First-principles data

Task: estimate the RPBE result for Sn on Al's site in θ-CuAl2 [I4/mcm] (remark: not checked against measurements).
Answer: lowest principal elastic dipole moment (positive sign: defect expands the lattice) 4.5 eV, intermediate eigenvalue of the elastic dipole tensor (positive for lattice expansion) 5.3 eV and largest eigenvalue of the defect force-dipole tensor (positive when the defect expands the lattice) 6.7 eV